Calculated properties

Calculations on K2PbRh2O6 in C2/m with r²SCAN yield a principal EFG component V_zz at the K site of -4.19 ×10²¹ V/m², an electric field gradient asymmetry η at the potassium nucleus of 0.16, a K quadrupolar coupling magnitude of 6.11 MHz, a highest zero-field quadrupole resonance frequency of the K nuclei of 3.07 MHz, a principal EFG component V_zz at the Pb site of 25.1 ×10²¹ V/m² and an electric field gradient asymmetry η at the lead nucleus of 0.04.
Calculations on La8Rh2IrPt in P2/m with r²SCAN yield a principal EFG component V_zz at the Rh site of -9.09 ×10²¹ V/m² and an electric field gradient asymmetry η at the rhodium nucleus of 0.75.
With r²SCAN, we obtain for ErZrSb in I4/mmm a principal EFG component V_zz at the Zr site of -2.03 ×10²¹ V/m², an electric field gradient asymmetry η at the zirconium nucleus of 0.72, a Zr quadrupolar coupling magnitude of 8.62 MHz, a highest zero-field quadrupole resonance frequency of the Zr nuclei of 2.39 MHz, a principal EFG component V_zz at the Sb site of 1.99 ×10²¹ V/m² and an electric field gradient asymmetry η at the antimony nucleus of 0.00.
Calculations on BiCu6S6 in Cm with r²SCAN yield a principal EFG component V_zz at the Bi site of 8.18 ×10²¹ V/m², an electric field gradient asymmetry η at the bismuth nucleus of 0.61, a Bi quadrupolar coupling magnitude of 83.4 MHz and a highest zero-field quadrupole resonance frequency of the Bi nuclei of 13.5 MHz.
Calculations on RhZnIn2 in P63/mmc with r²SCAN yield a principal EFG component V_zz at the In site of -4.51 ×10²¹ V/m², an electric field gradient asymmetry η at the indium nucleus of 0.00, an In quadrupolar coupling magnitude of 84.2 MHz and a highest zero-field quadrupole resonance frequency of the In nuclei of 14.0 MHz.
With r2SCAN+U+rVV10, we obtain for Na2AgNiBr6 in P1 a principal EFG component V_zz at the Ag site of -5.09 ×10²¹ V/m², an electric field gradient asymmetry η at the silver nucleus of 0.04, a principal EFG component V_zz at the Ni site of -5.28 ×10²¹ V/m², an electric field gradient asymmetry η at the nickel nucleus of 0.18, a Ni quadrupolar coupling magnitude of 20.7 MHz and a highest zero-field quadrupole resonance frequency of the Ni nuclei of 10.4 MHz.
Calculations on Sr6Pd3Ga in P21/m with r²SCAN yield a principal EFG component V_zz at the Ga site of -4.03 ×10²¹ V/m², an electric field gradient asymmetry η at the gallium nucleus of 0.58, a Ga quadrupolar coupling magnitude of 16.7 MHz and a highest zero-field quadrupole resonance frequency of the Ga nuclei of 8.78 MHz.
Calculations on Th5Sn3 in P63/mcm with r²SCAN yield a principal EFG component V_zz at the Sn site of -6.78 ×10²¹ V/m² and an electric field gradient asymmetry η at the tin nucleus of 0.90.
Calculations on C9H8F7NSi in P-1 with r2SCAN+rVV10 yield a principal EFG component V_zz at the N site of -11.7 ×10²¹ V/m², an electric field gradient asymmetry η at the nitrogen nucleus of 0.12, a N quadrupolar coupling magnitude of 5.78 MHz, a highest zero-field quadrupole resonance frequency of the N nuclei of 4.52 MHz, a principal EFG component V_zz at the Si site of -5.90 ×10²¹ V/m² and an electric field gradient asymmetry η at the silicon nucleus of 0.60.
With r²SCAN, we obtain for Cs2AgP2O7 in Cc a principal EFG component V_zz at the Ag site of 2.54 ×10²¹ V/m² and an electric field gradient asymmetry η at the silver nucleus of 0.57.
With r²SCAN, we obtain for ScZrRh6 in P63/mmc a principal EFG component V_zz at the Sc site of -0.12 ×10²¹ V/m², an electric field gradient asymmetry η at the scandium nucleus of 0.00, a Sc quadrupolar coupling magnitude of 0.649 MHz, a highest zero-field quadrupole resonance frequency of the Sc nuclei of 0.139 MHz, a principal EFG component V_zz at the Zr site of -0.56 ×10²¹ V/m² and an electric field gradient asymmetry η at the zirconium nucleus of 0.00.
With r2SCAN+rVV10, we obtain for C17H13N3O2S in P-1 a principal EFG component V_zz at the S site of -21.3 ×10²¹ V/m², an electric field gradient asymmetry η at the sulfur nucleus of 0.87, a S quadrupolar coupling magnitude of 35.7 MHz and a highest zero-field quadrupole resonance frequency of the S nuclei of 20.0 MHz.